First-principles data

monolayer arsenene on Fe(110); r²SCAN+rVV10; unrelaxed work of separation W_sep: 1.799 J m-2; vertical separation d_z at the interface: 2.198 Å; contact work function: 4.952 eV; ΔE_vac on adding the sheet: -0.466 eV
Ta(110) contact to monolayer Sb2Te3; r²SCAN+rVV10 (remark: the sheet didn't stay whole); unrelaxed work of separation W_sep: 3.818 J m-2; vertical separation d_z at the interface: 2.21 Å; contact work function: 4.902 eV; ΔE_vac on adding the sheet: -0.460 eV